Simulation summary

compound & space group & method & result \\
\hline
NiGe & P6/mmm & DFT (r2SCAN) & states at the Fermi level per eV per atom of its element (Ni 3d) 0.61; states at the Fermi level per eV per atom of its element (Ge 4s) 0.099; states at the Fermi level per eV per atom of its element (Ge 4p) 0.43 \\
Y$_2$HfN$_3$ & Immm & DFT (r2SCAN) & states at the Fermi level per eV per atom of its element (Y 4d) 0.26; states at the Fermi level per eV per atom of its element (Hf 5d) 0.31; states at the Fermi level per eV per atom of its element (N 2p) 0.063 \\
AgRhPuO$_6$ & C2/c & DFT (r2SCAN) & states at the Fermi level per eV per atom of its element (Ag 4d) 0.62; states at the Fermi level per eV per atom of its element (Rh 4d) 0.60; states at the Fermi level per eV per atom of its element (Pu 6d) 0.016; states at the Fermi level per eV per atom of its element (Pu 5f) 0.52; states at the Fermi level per eV per atom of its element (O 2p) 0.19 \\
YMg$_4$S$_5$ & I4/mmm & DFT (r2SCAN) & states at the Fermi level per eV per atom of its element (Y 4d) 0.91; states at the Fermi level per eV per atom of its element (S 3p) 0.021 \\
Pt$_4$CuZnAl$_2$ & R$\bar{3}$m & DFT (r2SCAN) & states at the Fermi level per eV per atom of its element (Pt 5d) 0.41; states at the Fermi level per eV per atom of its element (Cu 3d) 0.11; states at the Fermi level per eV per atom of its element (Zn 3d) 0.009; states at the Fermi level per eV per atom of its element (Al 3p) 0.37 \\
V$_4$AlSn & Cmmm & DFT (r2SCAN) & states at the Fermi level per eV per atom of its element (V 3d) 1.11; states at the Fermi level per eV per atom of its element (Al 3p) 0.086; states at the Fermi level per eV per atom of its element (Sn 5s) 0.021; states at the Fermi level per eV per atom of its element (Sn 5p) 0.061 \\
Sc2Fe3Al9 & C2/c & DFT (r2SCAN) & states at the Fermi level per eV per atom of its element (Sc 3d) 0.55; states at the Fermi level per eV per atom of its element (Fe 3d) 0.97; states at the Fermi level per eV per atom of its element (Al 3p) 0.20 \\
La$_6$CN$_2$ & C2/m & r2SCAN+rVV10 & states at the Fermi level per eV per atom of its element (La 5d) 0.59; states at the Fermi level per eV per atom of its element (La 4f) 0.070; states at the Fermi level per eV per atom of its element (C 2p) 0.12; states at the Fermi level per eV per atom of its element (N 2p) 0.051 \\
CaRuCu & Imma & DFT (r2SCAN) & states at the Fermi level per eV per atom of its element (Ca 3d) 0.16; states at the Fermi level per eV per atom of its element (Ru 4d) 0.71; states at the Fermi level per eV per atom of its element (Cu 3d) 0.12 \\
LaMgPt$_2$ & R$\bar{3}$m & DFT (r2SCAN) & states at the Fermi level per eV per atom of its element (La 5d) 0.49; states at the Fermi level per eV per atom of its element (La 4f) 0.050; states at the Fermi level per eV per atom of its element (Pt 5d) 0.097 \\
Mg$_2$ZnAl & Amm2 & DFT (r2SCAN) & states at the Fermi level per eV per atom of its element (Zn 3d) 0.008; states at the Fermi level per eV per atom of its element (Al 3p) 0.44 \\
ZrTi$_2$Ni$_4$As$_4$ & Pm & DFT (r2SCAN) & states at the Fermi level per eV per atom of its element (Zr 4d) 0.29; states at the Fermi level per eV per atom of its element (Ti 3d) 0.54; states at the Fermi level per eV per atom of its element (Ni 3d) 0.20; states at the Fermi level per eV per atom of its element (As 4s) 0.006; states at the Fermi level per eV per atom of its element (As 4p) 0.066 \\
VCoRhGe & I-4m2 & DFT (r2SCAN) & states at the Fermi level per eV per atom of its element (V 3d) 0.62; states at the Fermi level per eV per atom of its element (Co 3d) 0.33; states at the Fermi level per eV per atom of its element (Rh 4d) 0.25; states at the Fermi level per eV per atom of its element (Ge 4s) 0.009; states at the Fermi level per eV per atom of its element (Ge 4p) 0.093 \\
ZrNb$_2$ & P6$_3$/mmc & DFT (r2SCAN) & states at the Fermi level per eV per atom of its element (Zr 4d) 1.34; states at the Fermi level per eV per atom of its element (Nb 4d) 1.04 \\
HfCuIn$_2$ & P4/mmm & DFT (r2SCAN) & states at the Fermi level per eV per atom of its element (Hf 5d) 0.75; states at the Fermi level per eV per atom of its element (Cu 3d) 0.099; states at the Fermi level per eV per atom of its element (In 5s) 0.013; states at the Fermi level per eV per atom of its element (In 5p) 0.14 \\
ScRhGa & Pnma & DFT (r2SCAN) & states at the Fermi level per eV per atom of its element (Sc 3d) 0.82; states at the Fermi level per eV per atom of its element (Rh 4d) 0.36; states at the Fermi level per eV per atom of its element (Ga 4s) 0.026; states at the Fermi level per eV per atom of its element (Ga 4p) 0.62 \\